First-principles data

Compound  Space group  Functional  ε′(633 nm)  Imaginary part of the dielectric constant at a wavelength of 633 nm
BaAu₂Ga₆  P4/mmm  r2SCAN  -9.7  21